Relaxed structures from a DFT study of interstitial In near the interface of amorphous Al2O3 on amorphous InGaZn4O7

They can include metastable forms and reference structures, such as a clean host or a free molecule. Learned potentials proposed many of the starting structures, and made any amorphous part.

A periodic cell (Al52Ga11In12O155Zn44, charge +2, net moment 1 μB), relaxed in HSE06:
274
Lattice="11 0 0 0 11 0 0 0 25.5228" pbc="T T T"
Zn 3.622 4.334 0.03
Zn 0.599 1.307 0.129
O 5.556 3.842 0.127
Zn 2.384 6.842 0.199
O 8.607 7.753 0.185
Al 10.717 4.574 0.316
Ga 6.702 0.47 0.445
Zn 10.576 7.884 0.411
Zn 5.128 8.627 0.358
In 7.616 5.832 0.644
O 7.036 9.703 0.587
O 3.231 8.767 0.745
Zn 8.695 2.264 1.361
O 3.05 5.571 1.42
O 6.055 7.201 1.421
O 4.032 1.819 1.653
O 10.499 1.525 1.803
O 7.836 3.937 2.018
O 6.942 1.317 2.061
O 10.896 4.45 2.116
O 0.868 7.575 2.122
In 7.778 8.441 2.132
In 5.801 3.148 2.167
Zn 4.51 6.5 2.344
Zn 1.402 5.696 2.526
O 8.665 6.566 2.563
Zn 2.389 8.818 2.558
Zn 10.742 10.871 2.756
Ga 3.136 0.914 2.983
O 9.564 9.347 3.003
O 1.744 10.646 2.996
Zn 0.418 2.749 3.137
O 4.992 4.843 3.251
Zn 10.519 7.667 3.523
In 9.059 4.767 3.555
O 3.84 7.867 3.618
Zn 6.391 0.531 3.745
O 7.005 9.537 3.724
O 2.257 2.373 3.789
O 4.451 10.928 3.827
O 5.511 2.425 4.261
O 2.036 5.394 4.414
Zn 5.239 8.988 4.402
In 3.553 3.827 4.519
O 10.314 3.338 4.711
Zn 5.971 5.691 4.687
Ga 8.742 10.006 4.652
O 10.39 0.139 4.806
O 1.084 8.429 4.868
O 10.023 6.301 4.978
Zn 1.236 10.411 4.99
Zn 2.679 7.221 5.063
O 7.692 4.873 5.206
O 7.759 0.478 5.331
O 6.552 7.277 5.577
Zn 4.348 0.562 5.665
In 0.472 4.817 5.749
Zn 9.59 1.615 5.906
In 6.59 3.072 5.926
Ga 8.332 6.766 5.888
O 9.039 8.651 5.898
O 4.885 4.51 5.997
O 2.516 0.188 6.233
O 5.047 9.7 6.253
In 10.926 8.094 6.552
O 1.904 3.594 6.738
O 3.363 7.327 6.884
Zn 6.741 10.91 6.899
O 5.469 1.473 7.007
Zn 1.633 1.672 7.014
O 8.244 2.559 7.11
Zn 5.968 8.271 7.189
Zn 3.201 9.5 7.307
O 0.516 6.226 7.38
O 10.824 1.378 7.637
In 4.492 5.6 7.674
O 8.704 6.769 7.751
O 1.164 9.183 7.822
Zn 2.035 7.104 8.329
O 7.092 9.604 8.325
Zn 4.333 1.193 8.609
Ga 2.018 3.819 8.602
O 5.723 6.963 8.575
Zn 7.207 2.63 8.726
Zn 9.921 2.797 8.655
O 5.867 4.246 8.735
Zn 0.378 10.769 8.701
Zn 7.336 5.729 8.949
Zn 10.212 5.683 8.871
O 4.088 10.266 8.936
O 2.678 2.147 9.027
O 3.041 5.236 9.113
In 8.719 8.435 9.131
O 8.718 4.412 9.334
O 0.382 4.043 9.395
O 9.72 10.165 9.71
Zn 5.851 9.807 9.833
O 5.754 1.835 9.883
O 8.67 2.07 10.097
O 10.435 7.195 10.144
O 2.486 7.655 10.081
O 1.411 0.048 10.407
Ga 5.279 3.592 10.386
O 7.617 7.219 10.425
Zn 5.645 7.202 10.516
Ga 8.705 0.367 10.716
In 2.991 9.615 10.69
Ga 0.991 7.369 11.114
Ga 8.459 3.714 11.167
Zn 3.283 5.481 11.207
In 2.364 1.798 11.251
O 4.888 8.818 11.252
O 7.151 10.556 11.267
O 3.752 3.525 11.377
O 6.696 4.12 11.424
Zn 0.385 4.426 11.388
Zn 10.985 10.199 11.531
Zn 5.845 0.946 11.584
O 3.923 0.29 11.718
Zn 8.937 6.967 11.816
O 9.6 5.017 11.871
O 4.938 6.165 12.005
O 0.584 2.652 12.059
O 1.567 5.862 12.099
O 1.203 8.875 12.111
O 9.687 0.371 12.256
O 9.392 8.646 12.685
O 8.403 2.641 12.899
Zn 6.471 5.35 12.913
Zn 4.764 7.879 13.042
Ga 10.131 1.981 13.127
Zn 7.858 9.721 13.051
O 5.591 1.568 13.426
Al 4.063 0.563 13.474
O 2.866 1.78 13.489
O 8.004 6.301 13.674
Zn 4.255 3.301 13.85
Zn 10.977 8.59 13.768
Zn 9.695 5.368 13.858
O 3.033 7.568 13.906
Al 2.021 6.115 14.098
O 6.34 8.43 14.096
Ga 7.092 2.446 14.2
Zn 1.413 2.83 14.183
O 2.683 4.462 14.202
O 0.258 6.698 14.335
O 0.137 1.275 14.43
O 10.496 3.774 14.438
O 6.174 4.081 14.411
O 4.166 10.073 14.412
O 7.252 10.686 14.624
O 1.229 9.668 14.842
Al 7.587 7.452 14.992
Al 2.835 8.947 14.988
Al 5.796 9.834 15.282
Al 0.352 0.032 15.571
O 7.819 1.918 15.812
O 9.07 7.877 15.85
O 4.213 2.885 15.869
Al 8.14 0.208 16.029
Al 6.055 4.928 16.029
O 4.399 5.502 16.047
O 1.929 6.024 16.045
O 9.72 10.447 15.995
Al 3.011 4.288 16.123
Al 10.734 3.786 16.163
O 6.764 6.52 16.192
Al 0.292 6.711 16.155
O 1.448 3.243 16.263
O 5.329 0.164 16.572
O 3.205 8.428 16.602
O 10.18 5.448 16.669
O 6.433 8.96 16.7
O 7.47 4.245 16.953
Al 9.765 8.984 16.994
O 0.939 0.546 17.055
Al 4.767 1.767 17.078
O 0.37 8.214 17.103
O 9.821 2.903 17.298
Al 3.489 6.376 17.396
Al 7.945 2.579 17.544
Al 1.617 2.001 17.569
Al 8.648 5.377 17.631
O 7.735 0.063 17.762
Al 6.414 7.493 17.793
O 3.094 4.613 17.926
Al 1.977 8.638 17.869
O 3.272 1.527 18
Al 6.098 10.272 17.999
O 6.093 2.459 18.103
O 5.021 6.545 18.403
O 7.779 6.606 18.553
O 2.425 7.137 18.611
O 9.488 9.452 18.679
O 1.07 2.933 18.948
O 2.262 10.025 18.864
O 8.742 1.931 19.129
O 5.956 8.824 19.06
Al 10.183 3.071 19.155
O 9.182 4.592 19.166
O 5.132 0.172 19.335
Al 8.946 0.162 19.257
Al 3.362 0.336 19.29
Al 2.512 4.15 19.503
Al 5.718 3.101 19.697
O 6.448 4.69 20.041
O 3.939 3.084 20.132
O 1.146 5.275 20.067
Al 5.191 5.931 20.053
O 0.746 8.403 20.132
Al 10.016 8.517 20.066
Al 8.152 5.646 20.18
O 10.693 0.261 20.255
Al 2.038 6.932 20.325
Al 1.199 10.139 20.425
O 9.312 7.021 20.46
O 3.58 5.562 20.626
Al 5.051 8.632 20.566
O 7.777 10.782 20.564
O 2.46 0.417 20.807
Al 6.141 0.345 20.889
O 10.539 3.021 20.98
O 3.325 8.313 20.959
O 5.938 2.078 21.125
O 5.874 7.146 21.171
Al 0.58 4.361 21.429
O 5.309 9.974 21.649
Al 10.778 1.411 21.679
O 9.558 9.187 21.658
Al 4.305 2.612 21.853
O 8.382 5.56 22.031
O 2.186 3.769 22.058
O 1.848 6.619 22.129
Al 9.046 7.304 22.188
Al 8.432 10.472 22.23
O 0.967 10.069 22.359
O 9.264 1.106 22.518
Al 3.303 5.323 22.497
Al 2.374 0.305 22.588
Al 2.99 8.058 22.721
O 3.991 1.134 22.779
O 4.734 4.071 22.815
O 6.854 0.327 22.959
O 1.094 1.6 22.953
O 10.802 4.83 22.963
O 7.651 7.931 23.005
O 4.23 6.825 23.149
Al 5.996 7.212 23.072
Al 8.982 4.587 23.33
O 10.445 7.491 23.282
O 7.589 3.383 23.379
Al 10.635 9.307 23.37
Al 5.091 10.538 23.371
Al 7.924 1.662 23.508
O 3.282 9.826 23.474
Al 0.818 6.351 23.63
Al 1.67 3.255 23.766
O 8.98 9.939 23.9
Al 6.079 4.216 23.974
O 2.326 5.095 24.101
O 5.787 8.861 24.083
O 6.55 5.879 24.216
O 1.941 7.865 24.184
Al 7.735 8.865 24.556
O 3.028 2.707 24.758
Al 2.147 9.538 24.993
O 5.092 0.376 25.06
O 0.416 3.152 25.086
O 9.108 4.745 25.11
O 0.326 9.536 25.083
O 8.056 1.462 25.228
O 0.398 6.136 25.421
O 2.226 0.281 25.503
Al 3.663 1.312 25.515

A periodic cell (Al52Ga11In11O155Zn44), relaxed in r2SCAN:
273
Lattice="11 0 0 0 11 0 0 0 25.5228" pbc="T T T"
Al 3.663 1.338 0.068
Zn 3.619 4.391 0.069
Zn 0.605 1.34 0.2
O 5.573 3.893 0.179
O 8.608 7.741 0.173
Al 10.712 4.579 0.37
Zn 2.284 6.958 0.383
Zn 5.126 8.623 0.381
Ga 6.684 0.48 0.522
Zn 10.555 7.904 0.483
O 7.04 9.71 0.58
In 7.587 5.794 0.696
O 3.243 8.836 0.788
Zn 8.675 2.264 1.437
O 3.035 5.6 1.449
O 6.038 7.203 1.423
O 4.021 1.832 1.725
O 10.494 1.548 1.837
O 6.927 1.335 2.127
O 7.837 3.929 2.091
O 0.934 7.593 2.125
In 7.806 8.434 2.125
O 10.902 4.456 2.16
In 5.772 3.168 2.288
Zn 4.517 6.5 2.4
Zn 1.405 5.679 2.601
O 8.644 6.542 2.555
Zn 2.446 8.884 2.638
Zn 10.812 10.878 2.768
O 9.64 9.339 2.915
Ga 3.143 0.946 3.103
O 1.762 10.667 3.067
Zn 0.408 2.757 3.192
O 4.947 4.848 3.289
Zn 10.601 7.717 3.605
O 3.872 7.904 3.635
O 7.053 9.63 3.628
In 9.013 4.79 3.661
O 2.239 2.418 3.841
Zn 6.383 0.648 3.894
O 4.473 10.948 3.884
O 5.563 2.481 4.392
Zn 5.381 8.948 4.404
O 2.035 5.441 4.452
Ga 8.758 10.035 4.566
O 10.293 3.341 4.748
In 3.523 3.828 4.71
O 10.382 0.188 4.761
Zn 5.851 5.679 4.814
O 1.032 8.405 4.914
O 10.073 6.278 4.973
Zn 2.673 7.263 5.07
Zn 1.123 10.362 5.175
O 7.681 5.008 5.346
O 7.799 0.451 5.354
O 6.479 7.365 5.422
O 9.063 8.626 5.705
Zn 4.373 0.385 5.781
In 0.486 4.81 5.783
Ga 8.258 6.864 5.843
Zn 9.488 1.624 5.884
O 4.762 4.658 6.094
O 5.269 9.668 6.239
O 2.51 0.204 6.267
In 6.354 3.269 6.274
O 1.946 3.551 6.707
In 10.868 7.955 6.663
O 3.334 7.709 6.827
Zn 6.8 10.735 6.873
Zn 5.337 7.882 7.028
O 5.483 1.386 7.076
Zn 1.586 1.656 7.055
O 8.217 2.564 7.105
O 0.756 6.165 7.408
Zn 2.802 9.513 7.478
O 10.751 1.493 7.61
O 8.967 6.945 7.649
O 0.818 9.513 7.592
Zn 2.737 6.605 8.255
Zn 9.788 2.941 8.511
O 6.087 3.874 8.524
O 5.903 6.91 8.522
Zn 4.266 1.097 8.581
Ga 2.143 3.833 8.572
O 7.21 9.958 8.565
Zn 7.124 2.112 8.655
Zn 7.193 5.517 8.714
Zn 0.192 10.921 8.738
Zn 10.322 5.744 8.837
O 3.98 10.204 8.904
O 2.658 2.104 9.016
In 8.556 8.434 9.133
O 8.791 4.552 9.246
O 0.454 4.054 9.328
O 3.283 5.057 9.285
O 2.384 7.735 9.786
Zn 5.787 9.744 9.8
O 9.695 10.114 9.783
O 5.655 1.682 9.911
O 8.633 2.066 10.039
Ga 5.254 3.539 10.156
O 10.406 7.181 10.174
O 1.338 0.051 10.397
Zn 5.628 7.101 10.402
O 7.585 7.302 10.55
Ga 8.63 0.347 10.698
In 2.933 9.583 10.684
Ga 8.42 3.751 11.017
Ga 1.052 7.323 10.951
In 2.344 1.758 11.23
O 6.656 4.167 11.241
O 4.837 8.742 11.177
Zn 0.385 4.423 11.28
Zn 3.338 5.303 11.281
O 3.878 3.378 11.439
O 7.12 10.538 11.375
Zn 10.91 10.094 11.485
Zn 5.784 0.887 11.619
O 3.86 0.223 11.764
O 9.598 4.973 11.816
Zn 9.008 6.973 11.763
O 1.604 5.853 12.039
O 4.937 6.15 11.998
O 1.241 8.814 12.022
O 0.59 2.68 12.057
O 9.676 0.367 12.218
O 9.439 8.645 12.705
O 8.367 2.662 12.848
Zn 6.508 5.33 12.8
Zn 4.802 7.865 12.978
Zn 7.886 9.709 13.036
Ga 10.095 1.975 13.055
Al 4.02 0.549 13.505
O 5.559 1.544 13.457
O 2.82 1.759 13.53
O 8.013 6.279 13.643
Zn 4.255 3.296 13.711
Zn 0.06 8.58 13.697
Zn 9.686 5.348 13.778
O 3.056 7.564 13.875
Al 2.026 6.118 14.019
Zn 1.372 2.862 14.117
O 6.345 8.42 14.087
Ga 7.084 2.441 14.164
O 2.7 4.468 14.151
O 6.185 4.094 14.346
O 0.269 6.694 14.291
O 0.069 1.303 14.415
O 10.504 3.807 14.422
O 4.178 10.06 14.431
O 7.277 10.668 14.628
O 1.262 9.673 14.794
Al 7.607 7.432 14.95
Al 2.862 8.927 14.971
Al 5.813 9.828 15.266
Al 0.363 0.037 15.515
O 7.815 1.926 15.795
O 4.246 2.911 15.831
O 9.07 7.867 15.852
Al 8.167 0.22 16.014
Al 6.061 4.93 15.966
O 4.41 5.524 16.02
O 1.937 6.026 16.013
O 9.743 10.451 15.999
Al 10.74 3.796 16.143
Al 3.028 4.298 16.069
Al 0.296 6.713 16.11
O 1.459 3.253 16.229
O 6.787 6.519 16.18
O 5.335 0.176 16.566
O 3.212 8.409 16.596
O 10.194 5.456 16.672
O 6.407 8.96 16.705
O 7.474 4.253 16.927
O 0.993 0.536 16.994
Al 4.78 1.789 17.043
Al 9.777 8.981 16.982
O 0.386 8.216 17.079
O 9.834 2.894 17.277
Al 3.488 6.388 17.37
Al 1.635 2.007 17.523
Al 7.95 2.591 17.522
Al 8.642 5.403 17.603
O 7.744 0.06 17.751
Al 6.413 7.495 17.781
O 3.097 4.619 17.897
Al 1.983 8.641 17.862
O 3.289 1.546 17.984
Al 6.094 10.278 17.992
O 6.103 2.463 18.095
O 5.021 6.549 18.395
O 7.78 6.62 18.555
O 2.431 7.141 18.615
O 9.5 9.451 18.675
O 1.079 2.929 18.918
O 2.267 10.034 18.859
O 8.747 1.938 19.121
Al 10.193 3.077 19.138
O 9.182 4.595 19.142
O 5.96 8.833 19.07
Al 8.945 0.166 19.25
O 5.135 0.181 19.342
Al 3.365 0.356 19.282
Al 2.509 4.152 19.473
Al 5.722 3.107 19.687
O 6.454 4.696 20.038
Al 5.195 5.942 20.049
O 3.939 3.094 20.122
O 1.152 5.273 20.074
O 0.753 8.408 20.138
Al 10.022 8.517 20.067
Al 8.163 5.644 20.178
O 10.7 0.27 20.261
Al 2.052 6.937 20.337
Al 1.207 10.144 20.433
O 9.33 7.013 20.464
O 3.585 5.577 20.631
Al 5.056 8.645 20.578
O 7.781 10.797 20.569
O 2.468 0.425 20.811
Al 6.141 0.357 20.898
O 10.553 3.028 20.967
O 3.327 8.329 20.979
O 5.94 2.092 21.124
O 5.882 7.153 21.172
Al 0.591 4.363 21.449
Al 10.779 1.426 21.69
O 9.56 9.193 21.655
O 5.314 9.986 21.666
Al 4.299 2.631 21.855
O 8.39 5.555 22.038
O 2.205 3.764 22.068
O 1.853 6.632 22.148
Al 9.059 7.302 22.197
Al 8.437 10.479 22.238
O 0.973 10.071 22.37
O 9.266 1.121 22.535
Al 3.311 5.33 22.516
Al 2.381 0.319 22.602
O 3.999 1.147 22.777
O 4.743 4.082 22.824
Al 2.996 8.064 22.755
O 6.859 0.335 22.979
O 1.101 1.614 22.962
O 10.804 4.827 22.98
O 7.658 7.947 23
Al 6.004 7.215 23.082
O 4.24 6.826 23.153
O 10.465 7.493 23.284
O 7.584 3.378 23.405
Al 8.977 4.591 23.36
Al 10.645 9.308 23.395
Al 5.097 10.556 23.399
O 3.283 9.843 23.495
Al 7.932 1.659 23.561
Al 0.844 6.355 23.679
Al 1.691 3.266 23.8
O 8.99 9.945 23.907
Al 6.074 4.22 24.007
O 2.316 5.091 24.109
O 5.78 8.864 24.093
O 6.57 5.883 24.209
O 1.97 7.859 24.238
Al 7.737 8.873 24.567
O 3.066 2.734 24.79
Al 2.154 9.563 25.026
O 5.087 0.404 25.091
O 0.432 3.168 25.119
O 9.103 4.73 25.143
O 0.33 9.533 25.107
O 8.055 1.459 25.283
O 2.215 0.315 25.512
O 0.373 6.148 25.452
